Computed values

According to DFT (r2SCAN), TiVC2 (P-6m2) (remark: doubtful: it includes the strain energy of another functional's geometry) has an enthalpy of formation of -0.65 eV atom⁻¹.